First-principles data

Q: What does PET-OMat-S (machine-learned potential) give for the Ca-Mg-Ag-Ga compound Ca2MgAg4Ga3 (P-4m2) (remark: doubtful: it relaxed to a cell whose proportions differ from the given one's by over 8%; without LO-TO splitting)?
A: The maximum zone-center phonon frequency (no LO-TO splitting) is 217 1/cm.

Q: What does SevenNet-l3i5 (machine-learned potential) give for ZrTaSi3C5 (Cm) (remark: without LO-TO splitting)?
A: The maximum zone-center phonon frequency (no LO-TO splitting) is 796 1/cm.

Task: estimate the MACE-MPA-0 (machine-learned potential) result for titanium tin gallium oxide (Ti5SnGa2O2) (Amm2) (remark: without LO-TO splitting).
Answer: maximum zone-center phonon frequency (no LO-TO splitting) 412 1/cm

Task: estimate the MACE-MPA-0 (machine-learned potential) result for the Rb-Na-Bi compound RbNa2Bi (Pmmn) (remark: without LO-TO splitting).
Answer: maximum zone-center phonon frequency (no LO-TO splitting) 168 1/cm